{"compound": "SnSeTe", "system": "atomically thin sheet", "method": "GGA-PBE", "calculated band gap [eV]": 0.00}
{"compound": "InGaSe2", "system": "sheet, two layers, turned 180°, Se over a hollow", "method": "PBE0@PBE", "calculated band gap [eV]": 2.23}
{"compound": "SnHfPbBaO6", "space_group": "P4/mmm, no. 123", "system": "superlattice with a 2 + 2 repeat", "method": "SCAN", "calculated band gap [eV]": 2.68}
{"compound": "lead iodide (PbI2)", "system": "atomically thin sheet, untwisted bilayer, I over a subsurface I site of the other layer", "method": "HSEsol", "calculated band gap [eV]": 3.11}
{"compound": "zinc silicon nitride (ZnSiN2)", "space_group": "P3m1, no. 156", "method": "revPBE+D3(BJ)", "calculated band gap [eV]": 0.82}
{"compound": "L10 PdPt", "space_group": "P4/mmm", "system": "1 + 1 superlattice", "method": "revPBE", "calculated band gap [eV]": 0.00}
{"compound": "bismuth telluride (Bi2Te3)", "system": "atomically thin sheet, two monolayers stacked with a 180° twist, tellurium above tellurium", "method": "r2SCAN+D3(BJ)", "calculated band gap [eV]": 1.10}
{"compound": "GaInYScN4", "space_group": "R3m, no. 160", "system": "superlattice with a 1 + 1 repeat", "method": "r2SCAN+D3(BJ)-ATM", "calculated band gap [eV]": 1.42}